Simulation summary

r²SCAN gives an O atom (bonded to 1 In, 1 Ga and 1 Zn; to 1 In, 1 Ga and 2 Zn without the defect; 2.72 Å from the defect) at interstitial H (charge +1; as a hydroxyl; nearest metals Zn at 2.5 Å, In at 2.5 Å, Ga at 2.7 Å, In at 2.7 Å and In at 2.9 Å) in amorphous In-Ga-Zn-O (In:Ga:Zn = 2:1:1) (remark: such values missed their lab check; a learned potential made the glass; includes a lasting rearrangement of the glass) a ¹⁷O QCC (C_Q) of 5.79 MHz and a quadrupolar asymmetry of 0.21.
optB88-vdW on rev-vdW-DF2 geometries predicts that an ordered monolayer of the carboxylic acid C7H6O2 (R-COOH → RCOO* + ½ H2, R = phenyl) on adsorbate-free ZrN(100) (4.77 molecules per nm², 2 per cell) (remark: this kind of calculation missed its lab check; such changes were mostly too negative; noisy by about 0.05 eV) has a work function shift relative to the uncoated surface of -0.20 eV.
r²SCAN on r²SCAN+rVV10 geometries gives the reaction Al-O + H2 → Al-H + H-O of one molecule with one Al-O bond in amorphous-phase Zr2Al2O7 (at one 2.08 Å bond picked as typical, with the attacked Al bonded to 5 O, and the leaving O to 2 Al and 2 Zr at angles of 91°, 94° and 109° to the bond) (remark: not checked against measurements; a learned potential made the glass; the search is unsure in glasses with a metal) an energy of the pre-reaction complex relative to the gas-phase molecule and the bare glass of 1.10 eV.
DD-PBE0 on HSE06 geometries predicts that a Cd atom occupying a Sn lattice site in rutile tin dioxide (charge 0, spin 1, about D2h symmetry, nucleus: O with 2 Sn at 2.04 to 2.05 Å and 1 Cd at 2.15 Å, with the most spin, mean of 4 alike) has a ¹⁷O A_iso of -20.2 MHz, a ¹⁷O anisotropic hfi parameter (A∥ − a)/2 of -22.0 MHz, a ¹⁷O NQCC of 8.55 MHz and a spin density integrated over the atom's Voronoi cell of 0.267 electrons.
PBE0-D4//rev-vdW-DF2 gives solid Ni(C9H21Si2)2 (C9H21Si2 has SMILES C[Si](C)(C)C=C[CH-][Si](C)(C)C) (molecular crystal, space group P21/c, 4 formula units per primitive cell, an ordered model of a disordered crystal) (remark: the same calculation in rev-vdW-DF2 missed its lab check on differences between like compounds) a static sublimation energy without vibrational contributions of 111.0 kJ/mol, a sublimation enthalpy at 298 K, estimated as the static lattice energy magnitude minus 2RT of 106.0 kJ/mol and a D4 London dispersion contribution to the sublimation energy (no vibrations) of 131.2 kJ/mol.
r²SCAN gives a Ga atom (bonded to 4 O; 3.81 Å from the defect) at interstitial H (charge -1; as a hydroxyl; nearest metals Zn at 2.4 Å, Zn at 2.4 Å, Zn at 2.5 Å, Zn at 2.6 Å and Ga at 2.7 Å) in amorphous Ga-Zn-O with Ga:Zn = 1:1 (remark: not checked against measurements; a learned potential made the glass; metals trap two of the electrons; includes a lasting rearrangement of the glass; without the cell's charged background, about 0.2 eV higher per unit of positive charge; with the core hole its sign may differ) an initial-state Ga 1s binding energy relative to the average for gallium in the defect-free film of 0.40 eV and an initial-state Ga 1s core-level binding energy shift relative to the same atom in the defect-free structure of 0.02 eV.
HSE06 on r²SCAN geometries gives cubic BN (F-43m) doped with Be on 1.56% of the B sites (1.3×10²¹ cm⁻³) (periodic array of neutral dopants, at the undoped r2SCAN lattice, no spin-orbit coupling) (remark: this method missed its lab check) an optical m* (undoped host, RBA, same hole density p) of 0.685 m₀ and a ħω_p (unscreened, undoped host in the RBA, equal hole density) of 1.64 eV.
rev-vdW-DF2 gives Hf(NH3)I4(ads) → Hf(NH3)I3(ads) + I(ads) on HfN(100) with mixed Hf/N termination (remark: this method missed its lab check) an Ea from the adsorbed reactant of 0.49 eV.
optB88-vdW//rev-vdW-DF2 gives the reaction CH3CH(CH3)OH* → CH3CH(CH2)OH* + H* on Ir(111) precovered with 2.5 Me-amd per nm² (1.61 nm² cell, Me-amd: N,N'-dimethylacetamidinate) (remark: the same calculation in rev-vdW-DF2 missed its lab check on clean surfaces' barriers) an Ea from the adsorbed reactant of 1.16 eV.
ωB97M-V//ωB97X-D3(BJ) predicts that the product complex of the gas-phase abstraction Ir(Me-amd)(CO)2 + OH → Ir(CH3NC(CH3)NCH2)(CO)2 + H2O (doublet; Me-amd: N,N'-dimethylacetamidinate) (remark: not checked against measurements) has an enthalpy at 298 K with respect to the infinitely separated reactants of -146.7 kJ/mol.
TASK on r²SCAN geometries gives R3m InGaZnO4 with 11.1% of the Ga atoms replaced by V (1.4×10²¹ cm⁻³) (crystal with Ga and Zn in separate layers, periodic array of neutral dopants, at the undoped r2SCAN lattice, site symmetry m, no spin-orbit coupling) (remark: not checked against measurements; another form is close in energy, and other methods may prefer it) an impurity scattering potential for electrons (rms matrix element times cell volume) at q = 0.73 Å⁻¹ and 1.51 eV from the conduction band edge of 62 eV Å³.
PW6B95-D3(BJ)//ωB97X-D3(BJ) gives the product complex of the gas-phase reaction Mo(N(CH3)2)4 + C6H5OH → Mo(OC6H5)(N(CH3)2)3 + HN(CH3)2 (singlet; second reactant: a molecular model of a phenolic hydroxyl; surface modeled: an oxidised carbon mask, or a resist) (remark: not checked against measurements) an enthalpy at 298 K with respect to the infinitely separated reactants of -74.2 kJ/mol.
r²SCAN on r²SCAN+rVV10 geometries gives an N atom (bonded to 2 C and Hf, and to Hf of the surface) of intact adsorbed HfCp(NMe2)3 on fluorinated monoclinic HfO2(-111), with 18.3 F per nm² (coverage 0.76 per nm²) (remark: the surface is metastable, as it has a lower form; a bond of the surface opens) a Bader atomic charge q(N) in the electronic ground state of -1.30 e, a q_Bader(N) with the core hole (hole charge included) of -1.21 e and an adsorbate Bader electron gain in the core-hole state (overstates charge transfer) of 0.22.
BEEF-vdW on rescaled rev-vdW-DF2 geometries gives an interstitial B atom in the subsurface layers of the Al/Rh-terminated RhAl(110) slab (1.3 B atoms/nm², most stable site 2.15 to 4.3 Å deep) (remark: the same calculation in rev-vdW-DF2 missed its lab check on pure metals) a B absorption energy E_abs referenced to gas-phase BH3 − 3/2 H2 (negative values are exothermic) of 2.31 eV and an energy with respect to surface-adsorbed B of 2.40 eV.
HSE predicts that an Al vacancy near the interface of pseudomorphic Al0.25Ga0.75N on GaN(0001) (3.5 Å into the Al0.25Ga0.75N from interface 2, the N face, (000-1), of GaN against Al0.25Ga0.75N, at a site bonded to 4 N) (remark: one site in one model; this method missed its lab check) has a vertical transition level relative to the valence band maximum of GaN, q = -1 → -2 of 2.35 eV, an E_rel (q: -1 → -2, after the vertical transition) of 0.59 eV, a vertical transition level relative to the valence band maximum of GaN, q = -2 → -1 of 1.25 eV, an E_rel (q: -2 → -1, after the vertical transition) of 0.51 eV and a ΔQ = (Σ mi ΔR_i²)^½ between charge states -1 and -2 of 1.7 amu^½ Å.
ωB97X-D3(BJ) predicts that an intermediate of the gas-phase ligand exchange Zr(N(CH3)2)4 + BH3 → ZrH(N(CH3)2)3 + BH2N(CH3)2 (singlet, with both the old and the new bonds) has a Zr–N distance (bond broken in the reaction) of 2.27 Å, a Zr-N Mayer bond order (bond broken by the reaction) of 0.40, a B–H distance (bond broken in the reaction) of 1.25 Å, a B-H Mayer bond order (bond broken by the reaction) of 0.80, a r(Zr–H) for the bond made in the reaction of 2.27 Å and a Mayer bond index of the Zr-H bond that the reaction creates of 0.14.